{"compound": "orthorhombic MnRh4Ga3", "space_group": "Pmmm", "method": "r²SCAN", "free-carrier plasma energy without interband screening [eV]": 3.84, "lowest unscreened intraband plasma energy over electric-field directions [eV]": 3.58, "lowest-energy plasmon [eV]": 18.89, "solar absorptance αs (opaque) [%]": 48, "visible light transmittance of a 10 nm film [%]": 26, "energy width ΔE of the hyperbolic window [eV]": 0.00}
{"compound": "tetragonal IrZn3", "space_group": "I4/mmm", "method": "r²SCAN", "free-carrier plasma energy without interband screening [eV]": 5.39, "lowest unscreened intraband plasma energy over electric-field directions [eV]": 4.54, "lowest-energy plasmon [eV]": 15.81, "plasmonic quality factor −ε1/ε2 at 633 nm": 0.21, "solar absorptance αs (opaque) [%]": 39, "visible light transmittance of a 10 nm film [%]": 29}